We ran DFT (PBEsol) on m-hafnium dioxide and found that its m_e* is 1.42 m_0.
We ran DFT (LDA) on cubic CdZnGa₄O₈ [F4̄3m] and found that its m_e* is 0.21 m_0.
When tetragonal lead titanium oxide (-1% (110) biaxial strain) is calculated with DFT (PBEsol) (remark: doubtful), the m_e* is 0.80 m_0.
When orthorhombic Hg₂CdSTe₂ [Imm2] is calculated with TASK, the m_e* is 0.05 m_0.